| crystal | symmetry | system | functional | remark | result |
|---|---|---|---|---|---|
| NaZnSb | P4/nmm | Ga substituting for Zn, 1 in 8 | PBEsol | - | electronic DOS in a window of about ±0.4 eV centered on the Fermi energy 0.122 states/eV per atom |
| Sc5Ta5Ge6 | No. 6 | - | LDA | doubtful: it includes the strain energy of another functional's geometry | formation energy -0.6 eV atom⁻¹ |